First-principles data

Crystal; Space group; Theory; Remark; Mg₂Ge–Cd₂Ge mixing energy (Fm-3m endmembers as reference) [meV atom⁻¹]
MgCd₃Ge₂; Pn-3m, No. 224; SCAN; doubtful: it includes the strain energy of another functional's geometry; -6.600